Calculated properties

| formula | system | method | remark | nuclear quadrupole coupling constant C_Q of ²H [MHz] | EFG asymmetry parameter η |
|---|---|---|---|---|---|
| low-density a-InGaZnO4 model with ρ = 5.53 g·cm⁻³ | H atom (neighbours In at 1.88 Å (which has 4 O), In at 1.92 Å (5 O), In at 2.45 Å (4 O); nearest O at 2.34 and 2.46 Å) at an O vacancy holding two H (charge 0; as two H on metals; the missing O was bonded to 4 In; nearest metals In at 2.1 Å, In at 2.3 Å, In at 2.3 Å, In at 2.5 Å and Zn at 3.5 Å) | LAK on r²SCAN geometries | such values missed their lab check, which had only other elements; a learned potential made the glass; the structure isn't a minimum in HSE06 | 0.041 | 0.45 |